First-principles data

We ran RPBE ΔSCF on r2SCAN+rVV10 geometries on a surface Ni atom (bonded to H and 3 Si, and to Si of the adsorbate; 0.2 Å above the adsorbate-free surface's top heavy atom) beside intact adsorbed SiH2 on bare NiSi(010), in the setting Pnma, whose b is the shortest axis (coverage 0.89 per nm²) (remark: its lab check passed, but had no case like this; the thin slab distorts; the surface is metastable, as it has a lower form; its calibration, in a metal, may not carry over; at best metastable, as a reacted form is lower; a bond of the surface opens) and found that its core-level Ni 2p3/2 binding energy (from the Fermi level, calibrated to one measured line) is 852.82 eV.